Formula; Space group; Method; Electron effective mass along the a axis [m_0]; Electron effective mass along [010] [m_0]
monoclinic C2H5N4Cl; P21; r²SCAN+rVV10; 1.6; 15